## 4H-SiC (P63mc), Ni on Si's site, 4H polytype, charge -2, spin 1, on the hexagonal site of Si, about C3v symmetry, nucleus: Ni with 4 C at 2.01 to 2.03 Å, part of the defect and with the most spin
PBEsol on HSE06 geometries results
remark: transition-metal guests' couplings missed their lab check; much of the isotropic part may be the PAW potential's error; the orbital term is left out, and may be large
isotropic ⁶¹Ni hyperfine coupling a: 22.0 MHz